First-principles data

crystal  symmetry  system  functional  remark  result
L12-ordered CoPt3  -  Cu dopant on a Co site, 1/8 substitution  DFT (PBEsol)  -  lattice constant a 3.832 Å; mean distance from the doped site to its 12 nearest neighbours 2.722 Å; change in volume per atom 0.140 %
CoS2Cl2  #12  P dopant on a S site (3-fold site), 1/12 substitution  r2SCAN meta-GGA  -  lattice constant a 5.860 Å; lattice constant b 10.19 Å; lattice constant c 7.444 Å; mean distance from the doped site to its 3 nearest neighbours 2.136 Å; change in volume per atom 0.455 %
WSeTe  #59  2D sheet, 1 layer thick  HISS  -  theoretical band gap 1.7 eV
YNbAsO(100) slab  #129  5.9-Å-thick slab  HISS  -  work function 3.6 eV
cubic Laves phase NbCr2  -  Hf dopant on a Cr site, dopant: Hf, 25%  r2SCAN meta-GGA  -  density of states within about 0.4 eV of the Fermi level 0.691 states/eV per atom
La2PdCuGe2  #187  -  DFT (PBEsol)  -  lowest optical phonon at the zone centre (negative if imaginary) 22.39 cm⁻¹
Hf8FeCoZn2  #139  -  rVV10+SOC  -  magnetic moment 0.1 μB/atom
InGaS2  #186  neutral Ga antisite on the In site, 32-atom cell, chemical potentials of the pure elements  DFT-LDA  doubtful: it includes the strain energy of another functional's geometry  formation energy -0.3 eV
VMnRuCo  F-43m  (110) surface, 8.2 Å film  optB86b-vdW  doubtful: it includes the strain energy of another functional's geometry  surface energy 2.7 J/m2
Sc2Zr3C4  #12  -  r2SCAN meta-GGA  -  density of states within about 0.2 eV of the Fermi level 0.382 states/eV per atom
RuCo4Ni2  #107  -  OFR2  -  density of states within about 0.2 eV of the Fermi level 1.173 states/eV per atom; spin polarisation near the Fermi level -52.26 %; largest spin moment on one atom 1.756 μB
YRu4As10P2  P1  -  SevenNet-l3i5 (machine-learned potential)  -  shear modulus (Hill average) 32.46 GPa; Young's modulus (Hill average) 89.60 GPa; highest zone-centre vibration of the computed cell 340.9 cm⁻¹; energy of mixing from YRu4P12 and YRu4As12 in the Im-3 structure -4.832 meV/atom; Poisson's ratio (Hill average) 0.380; longitudinal speed of sound in a polycrystal 4.879 km/s